First-principles data

Lu/Ta co-substituted Pca2₁ HfO2 (Lu on 6.25% of cation sites, Ta on 6.25% of cation sites), zero stress, one Hf28Lu2Ta2O64 special quasirandom structure (SQS) | LDA (remark: not checked against measurements) | Hill bulk modulus: 235 GPa | Hill shear modulus: 118 GPa
AlAs, substitutional chromium on the aluminum site | HSE06 (remark: less sure for a partly filled d or f shell; this method missed its lab check) | transition level above valence band (+1/0): 0.29 eV | transition level below conduction band (+1/0): 1.80 eV | transition level above valence band (0/-1): 1.06 eV | transition level below conduction band (0/-1): 1.03 eV